First-principles data

[r2SCAN+rVV10] HfO₂:Sr (Pca2₁, 3.12% cation-site substitution, 1.56% of O sites vacant for charge balance), +2% biaxial strain relative to the polar phase's (001) plane, lowest-energy orientation for this phase, one Hf₃₁SrO₆₃ SQS cell: effective coordination number of Sr = 6.2, mean bond length of Sr = 2.449 Å, effective coordination number of Hf = 6.6, mean bond length of Hf = 2.135 Å, effective coordination number of O = 3.3, mean bond length of O = 2.136 Å
[r2SCAN+rVV10] strontium- and niobium-codoped Hf₀.₅Zr₀.₅O₂, space group Pbcn (No. 60), cation-site fractions 6.25% Sr and 12.5% Nb, no applied stress, one SQS realization with cell contents Hf₁₃Zr₁₃Nb₄Sr₂O₆₄: effective coordination number of Sr = 7.0, mean bond length of Sr = 2.449 Å, effective coordination number of O = 2.8, mean bond length of O = 2.080 Å